Sb (P63/mmc) | MS2 (remark: doubtful: it includes the strain energy of another functional's geometry) | energy relative to the R-3m structure: 124.8 meV/atom
ordered Si₀.₅Sn₀.₅ (Pm3̄m, cubic) | DFT-LDA (remark: doubtful: it includes the strain energy of another functional's geometry) | energy relative to the R-3m structure: 177.5 meV/atom